compound & symmetry & case & method & maximum atom-resolved spin moment [μ_B] & ν (Hill average) & polycrystalline longitudinal sound velocity [km/s] & polycrystalline transverse sound velocity [km/s] & Θ_D (elastic) [K] \\
\hline
Al₃TiNi₄ & #229 & cell parameters taken from Ni₄Al₃Sn & DFT (PBEsol) & 0.000 & 0.294 & 6.276 & 3.389 & 483.5 \\